Simulation summary

When LiAc2BiO6 (P21/c) is calculated with r2SCAN shifted to the HSE06 gap, the RI (long-wavelength limit) is 2.07, the high-frequency relative permittivity is 4.27, the refractive index n (λ = 589 nm) is 2.12, the long-wavelength birefringence is 0.023, the optical birefringence at 589 nm is 0.025 and the Abbe number (νd) is 25.
We ran r2SCAN shifted to the HSE06 gap on RbKF2 (R-3m) and found that its RI (long-wavelength limit) is 1.42, its high-frequency relative permittivity is 2.00, its refractive index n (λ = 589 nm) is 1.42, its long-wavelength birefringence is 0.001, its optical birefringence at 589 nm is 0.001 and its Abbe number (νd) is 97.